DFT results

## BaSr4O5 [R-3m]
r²SCAN+rVV10 results
shear modulus μ: 55 GPa
Young's modulus (Y): 138 GPa

## ZrFe3Si2 [P6/mmm]
r2SCAN meta-GGA results
highest magnetic moment on any atom: 2.37 μB
net magnetization: 0.00 T
magnitude of the spin polarization at the Fermi level: 0.00 %
E(lowest non-FM order) − E(FM): -111 meV per magnetic atom

## In2Ta3S6 [R32]
r2SCAN meta-GGA results
total magnetic moment per atom: 0.00 μB/atom

## CaNi3Cu2 [P6/mmm]
r2SCAN meta-GGA results
density: 6.92 g/cm³
E_hull (compound itself excluded from the hull): 11 meV/atom
cohesive energy: 4.05 eV per atom
N(EF): 0.71 per eV per atom